| compound | symmetry | case | theory | remark | result | lab value |
|---|---|---|---|---|---|---|
| monoclinic Ag$_{2}$CO$_{3}$ | - | shear strain of +2.4% between the [100] and [010] directions | PBE+D3 | - | energy relative to the unstrained cell 0.183 meV/atom; shear stress 0.182 GPa | - |
| ZrGeSi2O8 | C2/m | - | DFT-r2SCAN | - | lattice constant a 8.771 Å; lattice constant b 5.807 Å; lattice constant c 4.425 Å; density 5.130 g/cm³; mean distance to the nearest neighbour 1.824 Å; β of the conventional cell 91.80 ° | - |
| yttrium thallium nickel fluoride (YTlNi$_{2}$F$_{8}$) | I422 | - | DFT-r2SCAN | - | net moment 0.33 μB per atom | - |
| Ru-Co compound Ru$_{3}$Co | Pmm2 | - | LAK | - | net moment 0.36 μB per atom | - |
| W3MnCo4P4 | Pm | +1.6% biaxial strain in the (010) plane, other dimensions held | DFT-PBEsol | doubtful | energy relative to the unstrained cell 8.749 meV/atom; mean in-plane stress, positive in tension 8.505 GPa | - |
| CdI2-type HfS$_{2}$ | - | (0001) plane strained biaxially by +3%, remaining dimensions unchanged | GW (G0W0@PBE) | - | calculated band gap 2.10 eV | unstrained HfS2 (P-3m1): band gap = 1.9 eV |
| ordered Ta$_{0.8}$Nb$_{0.2}$C | I4/mmm | - | DFT-r2SCAN | doubtful: it includes the strain energy of another functional's geometry | energy of formation -0.72 eV per atom | - |
| L10 PtZn | P4/mmm | - | DFT-r2SCAN | doubtful: it includes the strain energy of another functional's geometry | energy of formation -0.62 eV per atom | - |
| ordered PbZr$_{0.5}$Ti$_{0.5}$O$_{3}$ | P4mm | uniaxially strained by -2% along [001] | DFT-PBE | - | energy relative to the unstrained cell 0.726 meV/atom; uniaxial stress, positive in tension -0.710 GPa | - |
| ordered Sn$_{1.5}$Ge$_{0.5}$SiN$_{4}$ | Pm | - | revPBE | - | mean electron mass 0.26 electron masses | - |
| hafnium zirconium niobium oxide (Hf$_{2}$ZrNbO$_{8}$) | Pmm2 | +1.5% [100] uniaxial strain, lateral dimensions fixed | DFT-PBE | doubtful | density of states within about 0.4 eV of the Fermi level 0.258 states/eV per atom | - |
| Pt-Co-Ni compound PtCoNi$_{2}$ | R3m | - | PET-OMat-S (machine-learned potential) | without LO-TO splitting | top optical phonon 276 cm⁻¹ | - |